Simulation summary

formula  symmetry  theory  remark  formation energy per atom [eV/atom]  experimental value
cubic CsBaIrH6  #216  r2SCAN  -  -0.6  -
orthorhombic calcium peroxide  #33  r2SCAN  -  -2.2  CaO2 (I4/mmm): formation enthalpy = -157.4 kcal/mol
rhombohedral Mg2Zn5O7  #166  r2SCAN  -  -2.0  -
orthorhombic Hf3Sc3Au8  #38  OFR2  doubtful: it includes the strain energy of another functional's geometry  -0.6  -